Computed values

We ran RPA@r2SCAN on Al2MoO6 in P-31m, No. 162 and found that its formation energy per atom is -2.6 eV/atom.

We ran WC on ordered ScTe0.75Se0.25 in Cmmm, No. 65 (Imma configuration, 42% heteroatomic pairs) (remark: doubtful: it includes the strain energy of another functional's geometry) and found that its formation energy per atom is -1.3 eV/atom.

When CaPd6Bi in Cmmm, No. 65 is calculated with r2SCAN (remark: doubtful: it includes the strain energy of another functional's geometry), the formation energy per atom is -0.4 eV/atom.

When Pb2CdSnSe2S2 in Pm, No. 6 is calculated with PBEsol, the formation energy per atom is -0.5 eV/atom.

When MgTaRuIr in F-43m, No. 216 is calculated with LDA, the formation energy per atom is -0.5 eV/atom.

When CoNiGeSi in Pm, No. 6 is calculated with r2SCAN, the formation energy per atom is -0.3 eV/atom.

We ran r2SCAN on Nb2GeAs3 in P-4m2 and found that its formation energy per atom is -0.5 eV/atom.

We ran LDA on Ta2Co3Al3 in P4mm (remark: doubtful: it includes the strain energy of another functional's geometry) and found that its formation energy per atom is -0.3 eV/atom.

We ran r2SCAN on Ag6CdGe in P4/mmm, No. 123 and found that its formation energy per atom is 0.0 eV/atom.

When RuRhNiAg in Cmm2, No. 35 is calculated with HSE06 (remark: doubtful: it includes the strain energy of another functional's geometry), the formation energy per atom is 0.5 eV/atom.

We ran r2SCAN on CaTiH5 in Imma, No. 74 and found that its formation energy per atom is -0.2 eV/atom.

We ran rSCAN on CoGaGe in P4/nmm, No. 129 (remark: doubtful: it includes the strain energy of another functional's geometry) and found that its formation energy per atom is -0.2 eV/atom.

When BaPdBi2 in Cmcm is calculated with vdW-DF-cx (remark: doubtful: it includes the strain energy of another functional's geometry), the formation energy per atom is -0.7 eV/atom.

We ran MACE-MPA-0 (machine-learned potential) on Na2MgC2O6 in R-3, No. 148 and found that its formation energy per atom is -2.0 eV/atom.

When PbTeS4 in P2/m is calculated with RPA@r2SCAN, the formation energy per atom is 0.0 eV/atom.

We ran r2SCAN+SOC on LaPo in Fm-3m and found that its formation energy per atom is -1.4 eV/atom.